Calculated properties

With LAK on r²SCAN geometries, we obtain for an In atom (neighbours O at 2.09, 2.09, 2.16, 2.24, 2.24 and 2.29 Å; nearest metal Ga at 3.02 Å; 4.97 Å from the defect) at an O vacancy holding one H (charge 0; as H on metal; the missing O was bonded to 1 Ga and 2 Zn; nearest metals Ga at 1.7 Å, Zn at 1.8 Å, Zn at 2.2 Å, Zn at 2.6 Å and Ga at 3.2 Å) in a-In–Ga–Zn–O with cation ratio In:Ga:Zn = 1:3:6 (remark: not checked against measurements; a learned potential made the glass; the isotropic part lacks core polarization; this form is never the stable one in HSE06) a Fermi contact term for ¹¹⁵In of 85.0 MHz, a weakest principal hyperfine coupling to the indium-115 nucleus of 82.0 MHz, an intermediate-magnitude principal value of the ¹¹⁵In hyperfine tensor of 82.0 MHz and a principal ¹¹⁵In hyperfine coupling constant of greatest magnitude of 90.0 MHz.
Calculations on the electron-impact fragmentation of MoO₂Cl(NH₂) gas into the cation MoOCl(NH₂)⁺ and the atomic anion O⁻ with r²SCAN-D4//ωB97X-D3(BJ) (remark: not checked against measurements) yield a thermodynamic threshold (T = 0 K) of 13.14 eV.
With RPBE//rev-vdW-DF2, we obtain for the reaction cyclo[C(CH2CH3)(SiCl)CHCHCHCH]* → cyclo[C(CH2CH3)(Si)CHCHCHCH]* + Cl* on Ni/Si-terminated NiSi(010) (axes b < a < c) (remark: not checked against measurements) a reaction energy with each species adsorbed separately of 0.03 eV.
With PBE0-D3(BJ)//ωB97X-D3(BJ), we obtain for Br⁻ production by DEA to gas-phase SiBr₂I with SiBrI as the neutral fragment (remark: not checked against measurements) a thermodynamic threshold (T = 0 K) of -0.85 eV.
With HSE06 ΔSCF on r²SCAN geometries, we obtain for interstitial Mo in 4H-SiC (space group P63mc) (4H polytype, charge 0, atom: Si with 4 C at 1.78 to 2.02 Å and 1 Mo at 2.20 Å, 2.2 Å from the defect) (remark: such values missed their lab check; the frozen core may make Si's shifts 10 to 20% too large) a Si 2p XPS chemical shift vs. the equivalent site in the defect-free crystal of 0.08 eV and a ΔE_B(Si 2p) relative to the perfect-crystal Si site average of 0.10 eV.
With RPBE//r²SCAN+rVV10, we obtain for the etch step *Hf + *NH2 + HCl(g) + H2O(g) → *Hf-Cl + H2O(g) + NH3(g) (HCl turning NH2 into NH3, with H2O as the proton's relay) on aminated monoclinic HfO2(001), with 3.8 bridging NH2 and 3.8 bridging OH per nm² (1.06 nm² cell) (remark: not checked against measurements; a barrierless path may exist; a lower path may exist; the barrier may be largely the molecule's release from another site; the surface is metastable, as it has a lower form) a reaction barrier with respect to the adsorbed reactant of 0.40 eV, an E_TS relative to the separated reactants of 0.29 eV and an E_TS − E_products(ads) of 1.21 eV.
Calculations on the intrinsic stacking fault (ISF) on (111) in zinc selenide (space group F4̄3m) (ε_zz = −3% (z ∥ plane normal), enthalpy at the corresponding fixed σ_zz) with DFT (r2SCAN) yield a normal displacement across the fault (positive for expansion) of 0.033 Å and a potential energy offset for electrons across the fault, cation-face side minus anion-face side of 0.017 eV.
Calculations on the gas-phase reaction TiBr → Ti + Br with a collision-limit estimate on ωB97M-V//PBE0-D3(BJ) (remark: not checked against measurements; a ground state's spin is unsure) yield a log10 of an upper bound on the high-pressure rate constant in s⁻¹ at 200 °C of -24.1, a log10 of an upper bound on the high-pressure rate constant in s⁻¹ at 300 °C of -17.3 and a log10 of an upper bound on the high-pressure rate constant in s⁻¹ at 400 °C of -12.6.
With rev-vdW-DF2//r²SCAN+rVV10, we obtain for the reaction In(tfac)2* + Htfac(g) → In(tfac)3* + H* (on O) (tfac = trifluoroacetylacetonate) at a top In atom (originally bonded to 5 O) on In₂O₃ (bixbyite), (111) surface, no adsorbates (A = 1.78 nm² per surface cell) (remark: not checked against measurements; a state may be metastable; crowded by its periodic images) a reaction energy of the ligand's uptake of -1.09 eV.
With TASK, we obtain for a Ga dangling bond (backed by three N) with added H near the interface of SiO2 on the polar faces of Al0.25Ga0.75N (0.5 Å deep in Al₀.₂₅Ga₀.₇₅N, measured from interface 1, its cation face (0001) adjoining SiO₂) (remark: one site in one model; one charge is only metastable; a lower structure may be missing; a nearby site is lower; a lower state of another sort isn't counted; the same calculation in HSE06 missed its lab check) a trap energy E_T − E_V for the +1/0 transition, with respect to the Al₀.₂₅Ga₀.₇₅N valence band of -0.10 eV.
With DFT (r2SCAN), we obtain for an O atom (bonded to 2 In and 2 Zn; 2.92 Å from the defect) at an O vacancy holding two H (charge +2; as one H on metal and a hydroxyl; the missing O was bonded to 3 In and 1 Zn; nearest metals Zn at 1.7 Å, In at 2.2 Å, In at 2.3 Å, In at 2.5 Å and Zn at 3.0 Å) in amorphous InGaZnO₄ (a-InGaZnO₄) (remark: such values missed their lab check; a learned potential made the glass) a C_Q (e²qQ/h) of ¹⁷O of -2.73 MHz and an asymmetry η_Q of the quadrupole coupling tensor of 0.66.
Calculations on an isolated slab with 6 metal-atom layers built from bulk P21/c Hf₀.₅Zr₀.₅O₂ in the (010) orientation (Hf/Zr/Hf/Zr plane sequence, 1 substitutional NH on O sites per side per 27 Å² cell) with r²SCAN+rVV10 (remark: not checked against measurements) yield a surface formation energy (mean of both faces, relative to the crystal and free NH3 and H2O at 0 K) of 2.4 J/m^2, an energy above the monoclinic bulk (space group P21/c), with NH₃ and H₂O referenced to the free molecules at 0 K of 653.7 meV per cation and an E(products) − E(reactants) per O replaced by NH when the bare slab reacts with NH₃ and liberates H₂O of 1.124 eV.
With ωB97M(2) with measured sublimation enthalpies, we obtain for the reaction Ir(acac)3(g) + 3/2 BH3(g) → Ir(s) + 3/2 BH2OC(CH3)(CHC(CH3)(O))(g) + 3/2 Hacac(g) (Hacac: acetylacetone (enol), acac: acetylacetonate) (remark: the same calculation in ωB97M-V missed its lab check) a ΔH(298 K) of reaction of -2.98 eV.
Calculations on WO2I adsorbed on Si-terminated tetragonal WSi2(112) with RPBE//rev-vdW-DF2 (remark: the same calculation in rev-vdW-DF2 missed its lab check on binding energies) yield a ΔG_ads (harmonic approximation, 200 °C, 10 Pa) of -2.16 eV, a ΔG_ads (harmonic approximation, 300 °C, 10 Pa) of -1.85 eV and a ΔG_ads (harmonic approximation, 400 °C, 10 Pa) of -1.54 eV.
Calculations on the reaction Ru(Me-amd)2* → Ru(Me-amd)* + Me-amd* on Ru(10-11) (Me-amd: N,N'-dimethylacetamidinate) with rev-vdW-DF2 (remark: this method puts whole depositions too far uphill) yield a reaction energy with each species adsorbed separately of 0.05 eV.
With RPBE at r²SCAN's lattice, we obtain for O on F's site next to a vacancy of F in CaF2 (space group Fm-3m) (charge 0, C2v symmetry, local vibrational mode: the highest of 3) a ν_harm of 514 cm^-1.